DFT results

| compound | symmetry | case | functional | remark | complex binding energy for Zn_{Ga}′ + V_{Ga}′′′ -> (Zn_{Ga}-V_{Ga})′′′′ (> 0 is attractive) [eV] |
|---|---|---|---|---|---|
| monoclinic IGZO (InGaZnO₄) | #10 | defect pair of a missing Ga atom and a Zn-on-Ga antisite, an ordered alloy | r²SCAN | Zn_Ga–v_Ga(-4) may not be converged; v_Ga can rearrange into a lower defect | -1.20 |